Compound & Symmetry & Method & Calculated lowest direct band-to-band transition energy minus band gap in DD-RSH-CAM [eV] \\
\hline
Cs$_2$F$_3$O$_8$Rb$_3$Sr$_2$Ta$_2$ & C2 & DD-RSH-CAM with spin-orbit coupling & 0.00 \\
GaNaO$_2$ & Pnma & DD-RSH-CAM with spin-orbit coupling & 0.00 \\